Q: What does r2SCAN give for Al on Ga's site with added H near the interface of amorphous SiO2 on β-Ga2O3(-201) (2.5 Å into the β-Ga2O3 from interface 1) (remark: one site in one model; a metastable level in HSE06; involves a charge at which the stack's own anions bond to each other; its depth differs with its charge; the same calculation in HSE06 missed its lab check)?
A: The E(+3/+2) − EV(β-Ga₂O₃) is 0.21 eV.

Q: What does HISS give for an O vacancy with added H near the interface of amorphous Al₂O₃ on β-Ga₂O₃(2̄01) (3.1 Å into the amorphous Al2O3 from interface 1) (remark: one site in one model; one charge is only metastable; the passivant doesn't stay bonded at the defect; includes a wider rearrangement of the stack; its depth differs with its charge; the same calculation in HSE06 missed its lab check)?
A: The E(+3/+2) − EV(β-Ga₂O₃) is 5.70 eV.